With rSCAN, we obtain for ZrAuGa in P63/mmc an enthalpy of formation of -0.63 eV per atom.
With v2-sregTM, we obtain for TaZr2SiC4 in #156 ((11-20) plane strained biaxially by +3%, remaining dimensions unchanged) a DOS near EF (about ±0.2 eV) of 0.428 states/eV per atom.
Calculations on Na3Ag2AuCl6 in C2/m with BEEF-vdW yield a calculated band-gap energy of 3.23 eV.
Calculations on Rh3Ru in #221 with hybrid DFT (HSE06) (remark: doubtful: it includes the strain energy of another functional's geometry) yield a ΔH_mix from the Fm-3m end members Rh and Ru of 17.45 meV per atom.